{"formula": "AuMg4", "sg": "I4/mmm", "xc": "MACE-MPA-0 (machine-learned potential)", "remark": "without LO-TO splitting", "top zone-centre optical mode [cm^-1]": 265}
{"formula": "La2AsTe", "sg": "#160", "xc": "DFT-PBEsol", "bulk resistivity at room temperature [micro-ohm cm]": 57.1}
{"formula": "Ag2AuIn", "sg": "#123", "xc": "rev-vdW-DF2", "formation energy per atom [eV atom⁻¹]": -0.09}
{"formula": "SrCaHf2O6", "sg": "#26", "xc": "LMBJ", "calculated E_gap [eV]": 6.06}
{"formula": "ordered Mg0.75Zn1.25Ge", "sg": "#215", "xc": "r2SCAN+D3(BJ)-ATM", "density of states within about 0.4 eV of the Fermi energy [states/eV per atom]": 0.117}
{"formula": "Bi4SeTe5", "sg": "C2/m", "xc": "HSEsol", "calculated E_gap [eV]": 0.64}
{"formula": "NbPt2", "sg": "#71", "xc": "DFT-r2SCAN", "bulk resistivity at room temperature [micro-ohm cm]": 12.3}
{"formula": "ordered In0.25Ga0.75As", "sg": "#6", "xc": "DFT-HSE06", "formation energy per atom [eV atom⁻¹]": -0.41}
{"formula": "Hf2ZnGa5", "sg": "#65", "xc": "DFT-PBEsol", "a-axis lattice constant [Å]": 5.462, "b-axis lattice constant [Å]": 8.866, "unit-cell parameter c [Å]": 5.455, "D_calc [g/cm3]": 9.693, "average nearest-neighbor distance [Å]": 2.712}
{"formula": "Ruddlesden-Popper dibarium stannate", "case": "[110] axis strained uniaxially by -1%", "xc": "DFT-r2SCAN", "strain energy [meV/atom]": 0.848, "σ (uniaxial, tension positive) [GPa]": -1.669}
{"formula": "Ge6SSeTe4", "sg": "#156", "case": "ε_biax = -1% in the (0001) plane", "xc": "LC-ωPBE", "calculated E_gap [eV]": 3.61}
{"formula": "Pt6CdAg3", "sg": "#6", "xc": "DFT-PBEsol", "lowest optical-branch frequency at the BZ center (negative for an imaginary mode) [cm^-1]": 37.16}